First-principles data

Formula & Symmetry & Case & Functional & Remark & Result \\
\hline
ferroelectric LiNbO3 & R3c, no. 161 & Ti interstitial defect (Ti_i) & DD-RSH-CAM & a lower state may be missing; less sure for a partly filled d or f shell; the guest may have taken a host atom's site; this method missed its lab check & transition level above valence band (+4/+3) 4.12 eV; transition level below conduction band (+4/+3) 2.17 eV; transition level above valence band (+3/+2) 5.32 eV; transition level below conduction band (+3/+2) 0.98 eV \\
reaction Ru(EtCp)(dmpd)* → Ru(cyclo[C(CHCH3)CHCHCHCH])(dmpd)* + H* on Ru(0001) & - & dmpd: 2,4-dimethylpentadienyl & r2SCAN+rVV10//rev-vdW-DF2 & this method puts whole depositions too far uphill; an adsorbed state has a lower form, perhaps behind a barrier & reaction energy (each species adsorbed separately) -3.01 eV \\
amorphous InGaZnO4 generated with a cooling rate of 270 K/ps & - & O atom (bonded to 1 In, 2 Ga and 1 Zn; 3.85 Å from the defect) at an O vacancy holding one H (charge +1; as H on metal; the missing O was bonded to 2 In, 1 Ga and 1 Zn; nearest metals In at 2.0 Å, Zn at 2.2 Å, In at 2.8 Å, Ga at 3.3 Å and Ga at 3.5 Å) & r2SCAN & not checked against measurements; a learned potential made the glass; includes a lasting rearrangement of the glass; without the cell's charged background, about 0.2 eV higher per unit of positive charge; with the core hole its sign may differ & initial-state O 1s binding-energy shift (relative to its element's mean in the defect-free film) 0.47 eV; initial-state O 1s binding-energy shift (relative to the same atom without the defect) 0.18 eV \\
(-111)-oriented monoclinic HfO2 after surface hydroxylation (2.3 × 10¹⁴ terminal and 2.3 × 10¹⁴ bridging OH groups/cm²) & - & C atom (in C3H9Si; bonded to 3 H and Si; one of 3 alike) of reacted SiMe3(OMe) (split into C3H9Si (on O) and CH3O (on Hf)), surface concentration Γ = 0.76 nm⁻² & PBEsol ΔSCF on r2SCAN+rVV10 geometries & its lab check passed, but had no case like this; other products may be lower & core-level C 1s binding energy (from the vacuum level of the adsorbate-free surface, calibrated to one measured line) 289.30 eV \\
rutile O2Sn & - & N-for-O substitution (N_O), charge +2, spin 1/2, about C1 symmetry, nucleus: N with 1 O at 1.40 Å and 2 Sn at 2.06 to 2.25 Å, part of the defect and with the most spin & r2SCAN on HSE06 geometries & this charge is never the stable one; in a test radical the isotropic part was over 25% off the all-electron value & isotropic ¹⁴N hyperfine coupling a 68.4 MHz; axial ¹⁴N hyperfine coupling b (A∥ = a + 2b) 41.4 MHz \\
gaseous SeOBr2⁺ & - & doublet, cation of: dibromooxoselenium & ωB97X-D3(BJ) & - & Se-O distance 1.640 Å; Se-Br distance (center to ligand) 2.252 Å; Br-Se-Br angle 105 degrees; Br-Se-O angle 107 degrees \\
c-Si & - & defect pair of a Cl interstitial defect and S on a lattice site (Cl_i–S_Si), net charge +1 e & r2SCAN & such values missed their lab check; one k-point can split like atoms by about 0.3 eV; the frozen core may make Si's shifts 10 to 20% too large & initial-state Si 2p binding-energy shift from the perfect crystal (mean over 2 atoms 2.4 Å from the defect's centre) 1.10 eV; initial-state Si 2p binding-energy shift from the perfect crystal (one atom 2.5 Å from the defect's centre) 1.06 eV; initial-state Si 2p binding-energy shift from the perfect crystal (one atom 3.3 Å from the defect's centre) 0.56 eV; initial-state Si 2p binding-energy shift from the perfect crystal (one atom 3.7 Å from the defect's centre) 0.46 eV; initial-state Si 2p binding-energy shift from the perfect crystal (mean over 2 atoms 3.8 Å from the defect's centre) 0.46 eV; initial-state Si 2p binding-energy shift from the perfect crystal (mean over 2 atoms 3.9 Å from the defect's centre, the lower in value of 2 sorts there) 0.20 eV \\
Ir3Sn7 & Im-3m & r2SCAN structure & r2SCAN + SOC & - & mean Fermi velocity 3.62 ×10⁵ m/s \\
ordered Sc0.125Al0.875N & Cm, no. 8 & C interstitial defect (C_i), alloy with an ordered atomic arrangement & G0W0 from r2SCAN + r2SCAN relaxation energies & a lower state may be missing; an unsure finite-size correction; the host's gap may be too narrow; not converged with the cell's size; not checked against measurements & transition level above valence band (+4/+3) 1.33 eV; transition level above valence band (+3/+2) 1.54 eV \\
aqueous [Au(NH3)2(H2O)2]³⁺ ion & - & singlet square-planar complex & B3LYP-D4/C-PCM with no outer waters & - & highest harmonic wavenumber 3714 cm-1 \\
chromium diffusion along the Σ5 (310)[001] symmetric tilt grain boundary in fcc gold & - & - & r2SCAN & this method missed its lab check & energy of the substitutional Cr above the most stable state of Cr there 0.00 eV; energy of the pair of substitutional Cr and a vacancy on Au sites above the most stable state of Cr there 0.21 eV \\
amorphous SiO2 with 4.1 Si-CH3 per nm² & - & etch step (*O)3Si(CH3) + HF(g) → (*O)3SiF + CH4(g) (HF replacing CH3), starting geometry around one Si atom: Si-O bonds of 1.62, 1.64 and 1.67 Å, Si-C bond of 1.85 Å, in a cell of 1.45 nm² & ωB97M-V//r2SCAN+rVV10 with a CCSD(T) cluster correction & not checked against measurements; one patch of a glass that a learned potential made; one site of one small amorphous model & adsorption energy before reaction (negative if bound) -0.39 eV \\